DFT results

[r²SCAN] Tl3Bi3Te5Se (space group Cm): ⟨d⟩ from the Tl site to its 6 NNs = 3.469 Å
[HSE06] Tl₂Ti₂O₇ (thallium titanium oxide) (space group C2/m): ⟨d⟩ from the Tl site to its 6 NNs = 2.252 Å
[r²SCAN] GeTl₂S₄ (space group C2/m): ⟨d⟩ from the Tl site to its 6 NNs = 2.794 Å